formula  space group  case  method  remark  classical capture barrier from the configuration-coordinate curves (electron capture at charge -2) [eV]  Marcus capture barrier (electron capture at charge -2) [eV]
monoclinic HfO2  P21/c  vacancy of Hf, net spin 0 μB at charge -2 and 1 μB at charge -3, in a metastable form at charge -3  HSE06 hybrid DFT  one charge is never the lowest (negative U); the carrier changes its orbital on the way; one vibration describes it poorly; from an extrapolated curve; such barriers missed their lab check, and real ones can be far lower  0.14  0.00